At the r2SCAN with HSE06 band edges level, As on Sb's site in Ti2Ni2GaSb (I-42d) (in the growth that favours it most) shows a formation energy with Fermi level at valence band top (charge 0) of 0.00 eV.

At the r2SCAN with HSE06 band edges level, an O monovacancy in Zn2SrBaO2Se2 (P3m1, trigonal) (on the 1c lattice site with fractional coordinates 2/3, 1/3, 0.45) (remark: further charges may be stable) shows a unpaired electrons (charge +2) of 0.00, a unpaired electrons (charge +1) of 1 and a unpaired electrons (charge 0) of 0.00.